bond-switching model of amorphous SiO₂ at normal density, one Kr atom, at one cell's lowest site, centred 3.21 Å from the nearest atom of the undisturbed glass, closest contact Kr to O 3.26 Å, at rest by r2SCAN+rVV10 (remark: the glass is a bond-switching model) -> highest harmonic eigenfrequency of the guest with the glass immobilised 80 1/cm, 2nd highest harmonic vibrational wavenumber of the guest in the rigid glass 40 1/cm, harmonic wavenumber ν̃ of the 3rd highest guest mode in a rigid glass matrix 40 1/cm
methyl-terminated OSG (SiCOH) with Me/Si ≈ 0.33 (Si₃₀C₁₀O₅₅H₃₀ cell), one NH3 molecule, at one cell's lowest site, centred 2.8 Å from the nearest atom of the undisturbed glass, closest contact H to O 2.44 Å, at rest by r2SCAN+rVV10 (remark: the glass is a bond-switching model) -> 7th highest harmonic vibrational wavenumber of the guest in the rigid glass 260 1/cm, 8th highest harmonic vibrational wavenumber of the guest in the rigid glass 210 1/cm, 9th highest harmonic vibrational wavenumber of the guest in the rigid glass 130 1/cm, 10th highest harmonic vibrational wavenumber of the guest in the rigid glass 110 1/cm, 11th highest harmonic vibrational wavenumber of the guest in the rigid glass 80 1/cm, 12th highest harmonic vibrational wavenumber of the guest in the rigid glass 70 1/cm